DFT results

Formula; Case; Theory; Remark; Electric quadrupole coupling constant C_Q of the ²H nucleus [MHz]; η_Q
amorphous InGaZnO4 of low density (5.24 g/cm³); "H atom (neighbours In at 1.78 Å (which has 4 O), In at 2.14 Å (5 O); nearest O at 2.61 and 2.83 Å) at an O vacancy holding two H (charge 0; as two H on metals; the missing O was bonded to 2 In and 2 Zn; nearest metals In at 1.9 Å, In at 2.2 Å, Zn at 2.3 Å, Zn at 2.3 Å and Ga at 3.4 Å)"; HSE06 on r2SCAN geometries; "such values missed their lab check, which had only other elements; a learned potential made the glass"; 0.053; 0.35